Calculated properties

r²SCAN+SOC gives BaLa$_3$ [P4/mmm, No. 123] a formation enthalpy of 0.1 eV/atom. r²SCAN+SOC predicts that Ta$_4$GaSe$_4$S$_4$ [F-43m, No. 216] has a formation enthalpy of -1.0 eV/atom. HSE06 hybrid DFT predicts that Sr$_4$PBr$_5$ [C2/m, No. 12] has a formation enthalpy of -2.1 eV/atom. DFT (PBEsol) gives Au$_2$Ga$_2$Sb [P6$_3$/mmc, No. 194] a formation enthalpy of -0.2 eV/atom. PET-OMat-S (machine-learned potential) predicts that Ti$_6$Ir$_7$Al$_{16}$ [Fm-3m, No. 225] has a formation enthalpy of -0.8 eV/atom. DFT (PBEsol) gives CaTl3 [Pm-3m] a formation enthalpy of -0.3 eV/atom. r²SCAN-L gives Y$_2$PdPtAs$_2$ [Pmc2$_1$, No. 26] (remark: doubtful: it includes the strain energy of another functional's geometry) a formation enthalpy of -1.2 eV/atom. DFT-LDA gives In$_5$Ga$_3$NAs$_7$ [R3, No. 146] (remark: doubtful: it includes the strain energy of another functional's geometry) a formation enthalpy of -0.1 eV/atom. rev-vdW-DF2 predicts that TiAuZn2 [F-43m] (remark: doubtful: it includes the strain energy of another functional's geometry) has a formation enthalpy of -0.3 eV/atom. DFT-LDA predicts that Ta$_3$VW$_4$ [P4/mmm, No. 123] (remark: doubtful: it includes the strain energy of another functional's geometry) has a formation enthalpy of -0.1 eV/atom. rev-vdW-DF2 predicts that MoRh$_4$ [I4/m, No. 87] (remark: doubtful: it includes the strain energy of another functional's geometry) has a formation enthalpy of -0.1 eV/atom. LAK gives V6RhNi [Pm-3] (remark: doubtful: it includes the strain energy of another functional's geometry) a formation enthalpy of -0.2 eV/atom.